Computed values

RPA@r2SCAN run on Sb2SSe2 (P-3m1) finished: formation energy = -0.27 eV/atom
HSE06 hybrid DFT run on InMg (C2/m) (remark: doubtful: it includes the strain energy of another functional's geometry) finished: formation energy = -0.10 eV/atom
PET-OMat-S (machine-learned potential) run on Bi2In2Se5 (P-3m1) (remark: doubtful: it includes the strain energy of another functional's geometry) finished: formation energy = -0.40 eV/atom
MS0 run on chalcopyrite copper gallium telluride finished: formation energy = -0.28 eV/atom; vs expt.: formation enthalpy = -168.2 kJ/mol